{"formula": "tetragonal NaMgAs", "sg": "No. 129", "case": "(001)-oriented surface, 14.2 Å thick film", "xc": "HSE06@PBE", "electron affinity [eV]": 1.70}
{"formula": "monoclinic SnPtS2Se2", "sg": "No. 6", "case": "atomically thin sheet, 2-layer slab", "xc": "GGA-PBE", "remark": "doubtful", "electron affinity [eV]": 4.35}
{"formula": "monoclinic ordered In0.5Ga0.5P0.5As0.5", "sg": "No. 8", "case": "(010)-oriented surface, 4.1 Å thick film", "xc": "PW91", "electron affinity [eV]": 3.50}
{"formula": "monoclinic BaSe2", "sg": "No. 15", "case": "(010)-oriented surface, 4.8 Å thick film", "xc": "r²SCAN+D3(BJ)", "electron affinity [eV]": 3.84}
{"formula": "tetragonal Cd3F2Br4", "sg": "No. 139", "case": "(100)-oriented surface, 12.2 Å thick film", "xc": "PBE+D4", "electron affinity [eV]": 5.28}
{"formula": "orthorhombic CdSb", "sg": "No. 61", "case": "(001)-oriented surface, 17.1 Å thick film", "xc": "r²SCAN", "electron affinity [eV]": 3.90}
{"formula": "tetragonal ordered Sn0.5Si0.5O2", "sg": "No. 113", "case": "(100)-oriented surface, 8.9 Å thick film", "xc": "LDA", "electron affinity [eV]": 6.02}
{"formula": "corundum-type Ga2O3", "case": "(0001)-oriented surface, 6.8 Å thick film", "xc": "PBE+D3(BJ)", "electron affinity [eV]": 4.21, "experimental value": "Ga2O3 (C2/m): electron affinity = 4 eV (approximate)"}
{"formula": "rhombohedral ordered Cd0.5Zn0.5S", "sg": "No. 160", "case": "(11-20)-oriented surface, 7.9 Å thick film", "xc": "LDA", "electron affinity [eV]": 4.39}
{"formula": "orthorhombic SnO", "sg": "No. 31", "case": "atomically thin sheet, 4-layer slab", "xc": "r²SCAN+rVV10", "electron affinity [eV]": 3.41, "experimental value": "SnO (P4/nmm): electron affinity = 3.8 eV (printed film about 4 nm thick, UPS)"}
{"formula": "Ga2Al3P2As3", "sg": "R3m", "case": "(11-20) surface, 5.9 Å film", "xc": "GGA-PBE", "electron affinity [eV]": 5.11}
{"formula": "β-Si3N4", "sg": "No. 176", "case": "(0001)-oriented surface, 5.8 Å thick film", "xc": "HSE06@PBE", "electron affinity [eV]": 3.35, "experimental value": "Si3N4 (amorphous): electron affinity = 2.1 eV"}